diamond cubic Si (Fd-3m), interstitial N, charge 0, spin 1/2, about Cs symmetry, nucleus: Si with 1 N at 1.77 Å and 3 Si at 2.33 to 2.46 Å, 3.01 Å from the atom with the most spin by HSE06 => net spin on the atom (in its Voronoi cell) 0.015 electrons, net s spin on the atom (in its PAW sphere) 0.006 electrons, net p spin on the atom (in its PAW sphere) 0.004 electrons, net d spin on the atom (in its PAW sphere) 0.001 electrons